{"formula": "wurtzite aluminium nitride", "case": "interstitial platinum, at the lowest point of the migration energy curve", "xc": "HSE06", "remark": "not checked against measurements", "minimum principal component of the elastic dipole tensor for q = 0 (positive = expansive) [eV]": 19.8, "intermediate principal elastic dipole component, charge 0 (sign convention: positive = expansive) [eV]": 20.4, "largest principal value of the elastic dipole tensor in charge state 0 (positive for lattice expansion) [eV]": 35.2}